Within r2SCAN, monoclinic GaMn4Ti in C2/m is found to have a Ti 3d orbital occupancy per atom of 3.0, a titanium 3d band centre (filled states only, Fermi level at zero) of -1.66 eV, a Mn 3d orbital occupancy per atom of 5.6, a manganese 3d band centre (filled states only, Fermi level at zero) of -2.85 eV, a Ga 4s orbital occupancy per atom of 1.4 and a gallium 4s band centre (filled states only, Fermi level at zero) of -7.21 eV.